formula & space group & functional & calculated minimum direct band gap [eV] & expt. \\
\hline
alpha-AgGaO2 & R-3m & QSGW & 4.340 & AgGaO2 (β, Pna21): band gap = 2.1 eV \\
rhombohedral Cd5SSe3Te & No. 160 & r²SCAN+rVV10 & 0.356 & - \\